DFT results

HSE06+D3 gives CrO2Cl2 (P2_1) (under an applied pressure of 1 GPa) a theoretical smallest direct gap of 3.567 eV. HSE06+D3 predicts that C13H10N4O5 (C2) (-3% isotropic strain within the (010) plane) has a theoretical smallest direct gap of 3.006 eV, an energy relative to the unstrained cell of 2.670 meV/atom and a mean in-plane stress, positive in tension of -1.257 GPa. DFT (PBEsol) gives BeP2 (P2_1/c) (+1% isotropic strain within the (010) plane) (remark: doubtful) a mean electron mass of 0.47 m_e. DFT (PBEsol) predicts that Sr4In3AuN4 (I4mm) (-1.5% isotropic strain within the (001) plane) has a density of states within about 0.4 eV of the Fermi level of 0.355 states/eV per atom, an energy relative to the unstrained cell of 4.000 meV/atom and a mean in-plane stress, positive in tension of -2.188 GPa.